Simulation summary

When Fm-3m HoN(100) on I41/a CaWO4(001) is calculated with r2SCAN+rVV10, the work of separation is 0.712 J/m², the shortest distance across is 2.34 Å and the interface dipole is -0.592 eV.
We ran r²SCAN on the platinum/cadmium selenide (10-10) interface and found that its interface energy is 0.810 J/m².
When the (11-20) face of CuPt-ordered Ga2AsP is calculated with r2SCAN+rVV10, the surface energy is 0.9 J/m2.
When La3GaSe2 [Immm] is calculated with r2SCAN+rVV10, the magnetic moment is 0.0 μB/atom.
When the cadmium sulfide/InP0.375As0.625 interface on Zn0.125Mg0.875Se(110) is calculated with HSE06+SOC (remark: this method failed a lab check: barrier for electrons), the electron barrier from the first layer into the second is 0.0148 eV.
We ran r2SCAN+rVV10 with HSE06 band edges on P21/m ZrSe3(001) on F-43m BN(100) and found that its valence offset (film less substrate) is 0.889 eV and its conduction offset (film less substrate) is -3.96 eV.
We ran r2SCAN+rVV10 on the indium phosphide (110) [F-43m]/magnesium orthogermanate (110) [Fd-3m] interface and found that its work of separation is 1.65 J/m², its shortest distance across is 2.13 Å and its interface dipole is -0.565 eV.
We ran r2SCAN with HSE06 band edges on Pt2Si on Si(001) (remark: this method failed a lab check: a barrier's change on adding atoms) and found that its electron barrier is 0.571 eV and its hole barrier is 0.548 eV. In the lab, Pt2Si on Si shows a Schottky barrier for electrons of 0.78 eV (n-type Si).
We ran r²SCAN on Cu alloyed with Hf (T = 650 K) and found that its free energy of segregation to grain boundaries is -0.845 eV, its segregation energy at the deepest site is -1.05 eV and its volume added per dissolved atom is 10.8 Å³.
When the hafnium oxide (110) [Fm-3m]/indium phosphide (110) [F-43m] interface is calculated with r2SCAN+rVV10, the work of separation is 0.883 J/m², the shortest distance across is 2.03 Å and the interface dipole is -1.86 eV.
We ran r2SCAN+rVV10 on I4/mcm Mo5Si3(110) on Fm-3m La(111) and found that its work of separation is 2.93 J/m², its shortest distance across is 2.90 Å and its contact potential is 1.20 eV.
When cadmium selenide (100) [F-43m] contacted by erbium arsenide (100) [Fm-3m], coincidence cell 2 is calculated with r2SCAN+rVV10 with HSE06 band edges (remark: this method failed a lab check: a barrier's change between two metals on one substrate; 4f levels left out), the electron barrier is 0.00470 eV and the hole barrier is 1.39 eV.